Simulation summary

VCr3Rh20 (space group Fmm2, #42) / r2SCAN meta-GGA / mean atomic volume: 13.4 Å^3/atom
Fe3Ga2 (space group R-3m, #166) / MACE-MPA-0 (machine-learned potential) / mean atomic volume: 14.1 Å^3/atom
BaSbAsP (space group Cm, #8) / DFT (PBEsol) / mean atomic volume: 28.4 Å^3/atom
In8Al2AsPSb8 (space group C222, #21) / MS-B86bl / mean atomic volume: 32.8 Å^3/atom
AgAl3 (space group Pmmn) / PET-MAD-S 1.6 (machine-learned potential) / mean atomic volume: 16.2 Å^3/atom
Ag3SiTe4 (space group I-42m, #121) / r2SCAN meta-GGA / mean atomic volume: 30.5 Å^3/atom
LaLuO3 (space group P3m1) / PET-OMat-S+D3(BJ) (machine-learned potential) / mean atomic volume: 14.3 Å^3/atom
MnAgZn (space group P4/nmm, #129) / DFT (PBEsol) / mean atomic volume: 13.4 Å^3/atom
Sc3SnS2 (space group C2/m, #12) / r2SCAN meta-GGA / mean atomic volume: 19.8 Å^3/atom
Np2AsP (space group P4/mmm) / DFT (PBEsol) / mean atomic volume: 19.4 Å^3/atom
SrCaAg2As2 (space group P-3m1) / PET-OMAD-S (machine-learned potential) / mean atomic volume: 22.8 Å^3/atom
InSn5 (space group Cmmm, #65) / BEEF-vdW / mean atomic volume: 28.8 Å^3/atom